DFT results

ThSbTe (P4/nmm) by PET-OMat-S (machine-learned potential) (remark: without LO-TO splitting) -> ω_max(Γ) 151 cm-1
GaBNP (P3m1), under 15 GPa pressure by WC (remark: without LO-TO splitting) -> ω_max(Γ) 983 cm-1
W2PtNi (Pmmm), (001) plane strained biaxially by +1.5% by GGA-PBE (remark: without LO-TO splitting) -> ω_max(Γ) 221 cm-1
marcasite-type osmium diantimonide, under uniaxial strain of -1% in the [100] direction by GGA-PBEsol (remark: without LO-TO splitting) -> ω_max(Γ) 236 cm-1
ordered RuGe0.5Si0.5 (P21) by GGA-PBE (remark: without LO-TO splitting) -> ω_max(Γ) 413 cm-1
InAlO3 (R3c), same cell size and shape as GaAlO3 by r²SCAN (remark: without LO-TO splitting) -> ω_max(Γ) 833 cm-1
BaCdBiF (P4/nmm), +2% uniaxial strain along [001] by GGA-PBE (remark: without LO-TO splitting) -> ω_max(Γ) 196 cm-1
NbWS4 (P-6m2) by vdW-DF2 (remark: without LO-TO splitting) -> ω_max(Γ) 382 cm-1
InAlPAs (P3m1), +1% (0001) biaxial strain, out-of-plane dimension fixed by SevenNet-0+D3(BJ) (machine-learned potential) (remark: without LO-TO splitting) -> ω_max(Γ) 392 cm-1
WC-type molybdenum mononitride, (0001) plane strained biaxially by -3% by PET-OMat-S (machine-learned potential) (remark: without LO-TO splitting) -> ω_max(Γ) 463 cm-1
ordered TiSi0.5Ge0.5 (C2/m) by GGA-PBE (remark: without LO-TO splitting) -> ω_max(Γ) 362 cm-1
LiScS2 (R-3m) by GGA-PBEsol (remark: without LO-TO splitting) -> ω_max(Γ) 365 cm-1